Calculated properties

optB88-vdW gives a (11-20)-oriented surface of Nb2VWC3 (R3m) (7.7 Å thick) (remark: doubtful: it includes the strain energy of another functional's geometry) a γ_surf of 3.07 J/m^2.
HSE06 predicts that a (11-20)-oriented surface of Zr3NbC2N2 (P-6m2) (4.8 Å thick) (remark: doubtful: it includes the strain energy of another functional's geometry) has a γ_surf of 3.04 J/m^2.